Calculated properties

Compound  Space group  Functional  Result
hexagonal LaYPt4Sn2  P-6m2  r²SCAN  number of electrons in occupied 5d states per La atom 2.1; centre of gravity of the occupied La 5d states with respect to the Fermi energy -2.78 eV; number of electrons in occupied 4f states per La atom 0.2; centre of gravity of the occupied La 4f states with respect to the Fermi energy -2.32 eV; number of electrons in occupied 4d states per Y atom 2.0; centre of gravity of the occupied Y 4d states with respect to the Fermi energy -2.99 eV
TlCaTiBr6  C2/c  r2SCAN+U+rVV10  width of the fully spin-polarized energy window below the VBM 0.43 eV; width of the fully spin-polarized energy window above the CBM 0.65 eV
triclinic LiAg4F7  P1  r²SCAN  calculated energy gap 0.5 eV
monoclinic Mo2Pd3Pt4  C2/m  r²SCAN  NN Mo–Pd separation 2.71 Å; NN Pd–Pt separation 2.71 Å; shortest Pt–Pt distance 2.74 Å
orthorhombic HfAgZn14  Amm2  r²SCAN  perceptual lightness L* 88; a* value 0.00; b* coordinate in CIELAB colour space -1; C*ab 1
TlEr2Cu3S5  Cmcm  r²SCAN  compression modulus 65 GPa
tetragonal HfTi2Al2  P4/mbm  r²SCAN  mean net atomic charge of Hf from Bader analysis 0.57 e; mean net atomic charge of Ti from Bader analysis 0.86 e; mean net atomic charge of Al from Bader analysis -1.14 e
monoclinic YCoC2  Cc  r²SCAN  d(log moment)/d(log volume) 4.80; bulk modulus (K) 180 GPa
NaAlAsH  P63mc  r²SCAN  energy separation between the two highest valence bands 0.00 eV
cubic strontium hexafluorozirconate  Fm-3m  r2SCAN + spin-orbit coupling  r2SCAN+SOC band gap 7.76 eV
tetragonal Y2Pt3ZnSi4  P-4m2  r²SCAN  imaginary part of the interband dielectric function at 0.5 eV 59; imaginary part of the interband dielectric function at 0.75 eV 33; imaginary part of the interband dielectric function at 1 eV 19; imaginary part of the interband dielectric function at 1.25 eV 15; imaginary part of the interband dielectric function at 1.5 eV 14; imaginary part of the interband dielectric function at 2 eV 11
monoclinic C16H16BrNO4  Cc  r2SCAN + spin-orbit coupling  r2SCAN+SOC band gap 3.17 eV